Calculated properties

HLE17 run on Hf2ZrSnSe8 (P2/m), neutral Li interstitial, 24-atom cell finished: density of states within about 0.4 eV of the Fermi level = 0.214 states/eV per atom
r2SCAN run on Ru3IrCu2Al6 (P4/mmm), neutral Ru vacancy (14-fold site), 48-atom cell finished: density of states within about 0.4 eV of the Fermi level = 0.417 states/eV per atom
LDA run on zirconium manganese germanide ZrMnGe2 (P4/nmm, no. 129) finished: density of states within about 0.4 eV of the Fermi level = 0.518 states/eV per atom, spin polarisation near the Fermi level = 1.37 %
r2SCAN run on fcc Fe finished: density of states within about 0.4 eV of the Fermi level = 0.860 states/eV per atom, spin polarisation near the Fermi level = -69.40 %, largest spin moment on one atom = 2.905 μB [experiment: ordered moment 0.7 μB (fcc, for Fe, metastable fcc phase)]
PBEsol run on intermetallic TaNbMo6 (P4/mmm, no. 123) finished: density of states within about 0.4 eV of the Fermi level = 0.522 states/eV per atom
r2SCAN run on TaCo2Cu (P4/mmm), Sc substituting for Ta, 1 in 8 (remark: doubtful: the average over energy may be far from the value at the Fermi level itself, and can even change the other way) finished: density of states within about 0.4 eV of the Fermi level = 0.573 states/eV per atom
r²SCAN-L run on yttrium palladium phosphide Y2Pd6P3 (P31m, no. 157), neutral phosphorus-on-palladium antisite defect (10-fold site), cell size N_atoms = 33 finished: density of states within about 0.4 eV of the Fermi level = 0.421 states/eV per atom
r²SCAN+D3(BJ) run on Sb3AsTe3 (C2/m, no. 12), neutral arsenic vacancy, cell size N_atoms = 42 finished: density of states within about 0.4 eV of the Fermi level = 0.232 states/eV per atom
r²SCAN+SOC run on intermetallic CoSn2 (I4/mcm, no. 140), substitutional niobium on the tin site, site fraction 1/16 finished: density of states within about 0.4 eV of the Fermi level = 0.530 states/eV per atom
MVS run on chromium tungsten nitride CrWN2 (Cm, no. 8), neutral interstitial nitrogen, cell size N_atoms = 32 finished: density of states within about 0.4 eV of the Fermi level = 0.337 states/eV per atom, net spin moment of the cell = 0.010 μB, largest spin moment on one atom = 3.091 μB
r2SCAN run on Sc3ZrCo8 (R3m), neutral Sc vacancy (next to 12 Co, 3 Sc and 1 Zr), 36-atom cell (remark: doubtful: the cells may be in different spin or electronic states, so their differences needn't come from the stated change) finished: density of states within about 0.4 eV of the Fermi level = 0.829 states/eV per atom
HISS run on intermetallic YPdSn (P31m, no. 157), neutral tin-on-palladium antisite defect (next to 3 Sn and 6 Y), cell size N_atoms = 27 finished: density of states within about 0.4 eV of the Fermi level = 0.275 states/eV per atom
PBEsol run on Ti3Nb2C2N3 (I4/mmm, no. 139), substitutional phosphorus on the nitrogen site (next to 2 Nb and 4 Ti), site fraction 1/15 finished: density of states within about 0.4 eV of the Fermi level = 0.381 states/eV per atom
r2SCAN run on Zr4SiC2 (P2_1/m, no. 11) finished: density of states within about 0.4 eV of the Fermi level = 0.455 states/eV per atom
HSE06 run on scandium rhodium copper boride Sc2Rh5CuB2 (P4/mbm, no. 127), substitutional lithium on the copper site, site fraction 1/4 finished: density of states within about 0.4 eV of the Fermi level = 0.329 states/eV per atom
WC run on intermetallic ZrPd5Ga (P4/mmm, no. 123), neutral palladium vacancy (12-fold site), cell size N_atoms = 28 finished: density of states within about 0.4 eV of the Fermi level = 0.206 states/eV per atom
mBEEF run on manganese iridium silicide Mn2IrSi (F-43m, no. 216) (remark: doubtful) finished: density of states within about 0.4 eV of the Fermi level = 0.504 states/eV per atom, spin polarisation near the Fermi level = 98.52 %, largest spin moment on one atom = 3.303 μB
LDA run on hafnium silicide Hf3Si2 (P4/mbm, no. 127), neutral hafnium vacancy (6-fold site), cell size N_atoms = 30 finished: density of states within about 0.4 eV of the Fermi level = 0.672 states/eV per atom
HSE12 run on intermetallic LaY3In2 (Pmc2_1, no. 26) finished: density of states within about 0.4 eV of the Fermi level = 0.720 states/eV per atom
PBEsol run on intermetallic TiPd2 (I4/mmm, no. 139), substitutional hafnium on the titanium site, site fraction 1/9 finished: density of states within about 0.4 eV of the Fermi level = 0.642 states/eV per atom
PBEsol run on intermetallic Sr5RhAg2 (P-1, no. 2), substitutional gold on the rhodium site, site fraction 1/4 finished: density of states within about 0.4 eV of the Fermi level = 0.624 states/eV per atom
HSEsol run on Co2HfSi2 (I4/mmm) finished: density of states within about 0.4 eV of the Fermi level = 0.292 states/eV per atom
HISS run on xifengite (Fe5Si3), substitutional rhodium on the silicon site, 16.7% Rh-doped finished: density of states within about 0.4 eV of the Fermi level = 0.233 states/eV per atom, spin polarisation near the Fermi level = -30.89 %, net spin moment of the cell = 27.68 μB, largest spin moment on one atom = 3.204 μB
AM05 run on intermetallic TiIrRh2 (P4/mmm, no. 123) finished: density of states within about 0.4 eV of the Fermi level = 0.857 states/eV per atom